compound & symmetry & method & remark & result \\
\hline
orthorhombic CsBaI3 & Cmcm, #63 & MACE-MPA-0 (machine-learned potential) & - & shear modulus (Hill average) 4.63 GPa; Young's modulus (Hill average) 12.21 GPa; Poisson's ratio (Hill average) 0.318; longitudinal speed of sound in a polycrystal 2.101 km/s; transverse speed of sound in a polycrystal 1.085 km/s; elastic Debye temperature 95.13 K \\
rhombohedral Sn3CdO4 & R-3m, #166 & MS1 & doubtful: it includes the strain energy of another functional's geometry & formation energy -0.79 eV/atom \\